Calculated properties

compound; space group; method; result
trigonal Ga2ZnPt2; P-3m1; DFT (LDA); bulk modulus 167 GPa
hexagonal Mo2NbSnS8; P-6m2; r²SCAN+D3(BJ); formation energy -0.84 eV per atom